Q: What does DFT (r2SCAN) give for the Ti2N/ZnS(110) contact?
A: The γ_int is 0.19 J/m2.

Task: estimate the r²SCAN+rVV10 result for MnIr(110)/GaAs(110).
Answer: shortest film–substrate distance 2.44 angstrom and interface dipole potential step ΔV 0.41 eV

Task: estimate the r²SCAN+rVV10 with HSE06 band edges result for a PbS(110)/ScTaO4(110) heterostructure.
Answer: hole barrier from the film into the substrate 3.39 eV

Task: estimate the r²SCAN+rVV10 with HSE06 band edges result for P63/mmc Mg(10-10) on Pna21 ZnSiN2(100) (remark: this method failed a lab check: a barrier's change between two metals on one substrate).
Answer: Ec − EF at the interface 2.45 eV and EF − Ev at the interface 2.43 eV